rev-vdW-DF2 run on Mo-for-Si substitution at the commensurate interface of tetragonal MoSi₂(110) with two-layer graphene, a single antisite per 0.71 nm², commensurate at 4:13 surface unit cells, relative rotation 13.9°, graphene under 2.1% and 1.8% strain (remark: the same calculation in r2SCAN missed its lab check; an idealized interface, with no sites tried inside the graphene) finished: Rice-Wang change in the work of separation per antisite atom (negative if embrittling) (antisite atom on the graphene fracture surface) = 6.95 eV
GGA-PBEsol run on Al replacing Ru at the coincidence interface of RuAl(110) with O-terminated α-quartz SiO₂(0001), 10:6 surface-cell coincidence at 0° rotation, SiO₂ strained by 1.1% and -1%, one antisite atom per 1.26 nm² (remark: the same calculation in r2SCAN missed its lab check; an idealized interface, with no sites tried inside the SiO2; the partner has distorted; the interface was relaxed in a higher electronic state; the conductor would break within itself first; the fracture surfaces are metastable; the bare oxygen-rich face may have a lower form) finished: change in work of separation per antisite atom from the Rice–Wang model, antisite on the RuAl fracture surface, negative for embrittlement = 0.33 eV
RPBE run on Co-for-Si substitution at the B20 CoSi(001)‖Ti(0001) coincidence interface, 1 antisite/1.15 nm², supercell matching 6:15 surface cells, rotation θ = 0°, ε(Ti) = 3.4%, -0.5% (remark: the same calculation in r2SCAN missed its lab check; an idealized interface, with no sites tried inside the Ti; the partner has distorted; a lower structure may exist; the interface was relaxed in a higher electronic state; the conductor would break within itself first) finished: Rice–Wang ΔW_sep per antisite atom, antisite on the Ti fracture surface (negative = embrittling) = 0.59 eV